Simulation summary

When the CCH2OH* + O* → CCHOH* + OH* step on the (0001) surface of Ru is calculated with harmonic transition-state theory on optB88-vdW//rev-vdW-DF2 (remark: the same calculation in rev-vdW-DF2 missed its lab check on barriers), the lg(kf/s⁻¹) at 200 °C, site-normalised, unit coverages is -0.4, the lg(kf/s⁻¹) at 300 °C, site-normalised, unit coverages is 2.0, the lg(kf/s⁻¹) at 400 °C, site-normalised, unit coverages is 3.7 and the 300 °C reverse rate constant per site at unit coverages, log10(k/s⁻¹) is 3.9.
We ran harmonic transition-state theory on optB88-vdW//rev-vdW-DF2 on the reaction BH2F* → BH2* + F* on Mo(110) (remark: the same calculation in rev-vdW-DF2 missed its lab check on barriers) and found that its log10 of the rate constant of the forward reaction in s⁻¹ at 200 °C is 6.8, its log10 of the rate constant of the forward reaction in s⁻¹ at 300 °C is 7.9, its log10 of the rate constant of the forward reaction in s⁻¹ at 400 °C is 8.6, its 300 °C reverse rate constant per site at unit coverages, log10(k/s⁻¹) is 4.4 and its log10 of the reactive sticking coefficient at 300 °C is 0.0.